{"compound": "HfGa5", "space_group": "Cmmm", "method": "DFT-HSE06", "computed VBM–CBM gap [eV]": 0.00}
{"compound": "TaTiSi", "space_group": "P-62m", "method": "DFT-HSE06", "computed VBM–CBM gap [eV]": 0.00}
{"compound": "InAl2BN4", "space_group": "P-42m", "system": "at 10 GPa", "method": "DFT-HSE06", "computed VBM–CBM gap [eV]": 3.58}
{"compound": "CsSnS3", "space_group": "P-1", "method": "rev-vdW-DF2", "computed VBM–CBM gap [eV]": 1.72, "lab value": "band gap = 2.44 eV (triclinic)"}
{"compound": "MgHg2Se3", "space_group": "Cm", "method": "DD-RSH-CAM", "computed VBM–CBM gap [eV]": 1.21}
{"compound": "Ta2PtPd", "space_group": "Amm2", "method": "PBEsol+DMFT", "computed VBM–CBM gap [eV]": 0.00}
{"compound": "Hf2MnRh", "space_group": "P4/mmm", "method": "DFT-PBEsol", "computed VBM–CBM gap [eV]": 0.00}
{"compound": "Sn2Hg2SeTe3", "space_group": "R3m", "method": "DFT-HSE06", "computed VBM–CBM gap [eV]": 0.00}
{"compound": "ZrS2", "space_group": "R-3m", "system": "+0.5% biaxial strain in the (0001) plane", "method": "r2SCAN+D3(BJ)", "computed VBM–CBM gap [eV]": 1.26, "lab value": "unstrained ZrS2 (P-3m1): band gap = 1.82 eV"}
{"compound": "As4SOSe4", "space_group": "Cm", "method": "HSE06+D3(BJ)", "computed VBM–CBM gap [eV]": 1.42}
{"compound": "CaIn2SnO6", "space_group": "R3", "system": "+1.5% biaxial strain in the (10-10) plane", "method": "HISS", "computed VBM–CBM gap [eV]": 4.18}
{"compound": "SnGeTi2O6", "space_group": "Pm", "method": "DFT-HSE06", "computed VBM–CBM gap [eV]": 3.31}
{"compound": "Zr2S", "space_group": "P6_3/mmc", "system": "+0.75% uniaxial strain along [0001]", "method": "OFR2", "computed VBM–CBM gap [eV]": 0.00}
{"compound": "Nb3Ni2", "space_group": "I4/mmm", "system": "on the lattice of Nb3Pd2", "method": "DFT-r2SCAN", "computed VBM–CBM gap [eV]": 0.00}
{"compound": "W3MoRu2", "space_group": "P4/mmm", "system": "on the lattice of Nb3MoRu2", "method": "HSE12s", "computed VBM–CBM gap [eV]": 0.00}
{"compound": "LaTiTaO6", "space_group": "P-31c", "method": "DD-PBE0", "computed VBM–CBM gap [eV]": 5.71}